DFT results

Q: What does PET-OMat-S (machine-learned potential) give for Mg2ZrGeN4 in P2/m?
A: The ΔHf is -0.8 eV per atom.

Q: What does r2SCAN meta-GGA give for RuGe in Pnma?
A: The V/N is 15 A^3/atom.